formula; space group; system; theory; remark; result
Ta3MnRu2; P4/mmm; (110) facet, 8.6 Å thick film; r2SCAN-L; -; work function Φ 4.53 eV
RaAg2SiSe4; I222; (001) facet, 8.4 Å thick film; DFT-HSE06; -; IP 5.83 eV
Sr2Pt4Si3; C2; neutral Pt vacancy (4-fold site), 36-atom cell; DFT-HSE06; doubtful: the cells may differ in a second way, such as a distortion that only some of them made, so their differences needn't come from the stated change; average DOS within approximately ±0.4 eV of the Fermi level 0.363 states/eV per atom
ScCuSSe; C2/m; (100) facet, 12.4 Å thick film; vdW-DF3-opt1; -; IP 4.88 eV
V5Ga2Si; Fmmm; neutral Si-on-Ga antisite, 32-atom cell, from the pure elements; r2SCAN+SOC; doubtful: it includes the strain energy of another functional's geometry; ΔEf -1.10 eV
Ti; Fm-3m; Ta_{Ti} defect, 1/27 substitution; DFT-r2SCAN; -; "lattice parameter a 4.116 angstrom; average nearest-neighbor distance at the 12-coordinate dopant site 2.916 angstrom; change in average atomic volume 0.192 %"
ordered BiSbS0.5Te2.5; P2/m; -; TASK; -; hole effective mass (harmonic mean over directions) 0.121 m_0
Sc9Ga3O2; P-3m1; v_{Ga}^{×} defect (site 2 of 2), vs. pure elements, 28 atoms/cell; DFT-r2SCAN; doubtful: the cell, or its vacuum, may be too small for this result; ΔEf 3.20 eV
Ti2Si; P63/mmc; (10-10) facet, 15.2 Å thick film; DFT-r2SCAN; -; "mean nearest-neighbour (NN) spacing 2.573 angstrom; film thickness measured between the outermost atomic centers 14.10 angstrom; closest atom–atom distance 2.504 angstrom"
AgAl5; P-3m1; -; PET-OMAD-S (machine-learned potential); -; heat of formation -0.03 eV/atom
FeZn2Al6; P31m; Li_{Zn} defect, 1/12 substitution; HSEsol; -; average DOS within approximately ±0.4 eV of the Fermi level 0.310 states/eV per atom
AgIn5S4Se4; P-42m; S_{Se}^{×} defect, vs. pure elements, 28 atoms/cell; DFT-HSE06; doubtful: it includes the strain energy of another functional's geometry; ΔEf -0.03 eV
Y2Co2Ga; P4/mbm; -; DFT-r2SCAN; -; "average DOS within approximately ±0.4 eV of the Fermi level 0.789 states/eV per atom; spin polarisation near the Fermi level -33.81 %; maximum local spin moment 1.417 μ_B"
VNbO4; I41/a; (001) facet, 10.1 Å thick film; HISS; -; electron affinity χ 3.73 eV
MoVS3Se; Pm; nanosheet, number of layers: 2; rVV10; -; cleavage energy Ecl 0.48 J/m^2
RuPtNiAl3; P4mm; (110) surface, 6.4 Å film; DFT-HSE06; -; calculated electronic band gap 0.00 eV
Fe3Sn7; Im-3m; neutral Fe vacancy, 40-atom cell, Sn-rich; DFT-r2SCAN; -; ΔEf 0.53 eV
Ni5Ga2Si; I4/mmm; neutral Si vacancy, 32-atom cell; r2SCAN+rVV10; doubtful: the average over energy may be far from the value at the Fermi level itself, and can even change the other way; average DOS within approximately ±0.4 eV of the Fermi level 0.765 states/eV per atom
SiN2; Pa-3; (110) surface, 6.3 Å film; DFT (LDA); doubtful: it includes the strain energy of another functional's geometry; surface energy γ 4.88 J/m^2
CsLiTeCl6; P312; (11-20) surface, 9.9 Å film; WC; -; IP 6.20 eV
Rb3FeO3; C2/m; Sn substituting for Fe, 1 in 6; DD-r2SCANH; -; "calculated highest occupied to lowest unoccupied eigenvalue gap 2.433 eV; total spin moment ms of the cell 4 μ_B; maximum local spin moment 3.965 μ_B"
SrPtZn; Pnma; (010) surface, 4.4 Å film; DFT-r2SCAN; -; work function Φ 2.52 eV
KNaCuS2; Cmc21; -; PET-OMAD-S (machine-learned potential); -; Debye characteristic temperature from elastic data 290.6 K
Pd6CuAg3Sb2; Cm; -; HISS; -; average DOS within approximately ±0.4 eV of the Fermi level 0.277 states/eV per atom